HSE06 (relaxed in HSE06) + transition-state theory with r²SCAN prefactors gives an O vacancy holding one H in amorphous In-Zn oxide (In:Zn = 1:5) (mean over sites) (remark: a learned potential made the glass; not checked against measurements; in r2SCAN it would probably ionise first at some sites) a log₁₀ Γ (Γ in s⁻¹), minimum-barrier hop from metal-bonded H to hydroxyl, charge +1, T = 100 °C of -2.9 and a log₁₀ Γ (Γ in s⁻¹), minimum-barrier hop from metal-bonded H to hydroxyl, charge +1, T = 250 °C of 1.7.
HSE06 + transition-state theory with r²SCAN prefactors gives a N$_{2}$ molecule at an interstitial site in amorphous InGaZnO with an In:Ga:Zn ratio of 3:2:1 (average over sites adjacent to voids) (remark: a learned potential made the glass; not checked against measurements; a lower hop is often missed; one hop doesn't show how mobile it is) a log₁₀(k/s⁻¹) of the lowest-barrier N$_{2}$ migration hop at 100 °C, q = 0 of -9.5, a log₁₀(k/s⁻¹) of the lowest-barrier N$_{2}$ migration hop at 250 °C, q = 0 of -3.3 and a log₁₀(k/s⁻¹) of the lowest-barrier N$_{2}$ migration hop at 400 °C, q = 0 of 0.1.